DFT results

Calculations on rhombohedral Sr3CdC4N8 (R-3m, #166) with DFT (PBEsol) yield a mean atomic volume of 16 Å^3/atom.
Calculations on LiAg3TiSe2S2 (Cmm2) with r2SCAN meta-GGA yield a calculated energy gap of 1.5 eV.
Calculations on rhombohedral Rb2FCl (R-3m, #166) with SevenNet-0 (machine-learned potential) yield a formation enthalpy of -2.3 eV per atom.
With HSE06 hybrid DFT, we obtain for InAlPAs (Pmm2) (+2% biaxial strain in the (001) plane) a calculated energy gap of 1.8 eV.